Calculated properties

## rhombohedral InCmSe2 in R-3m
r2SCAN+rVV10 results
average electron effective mass: 0.80 m₀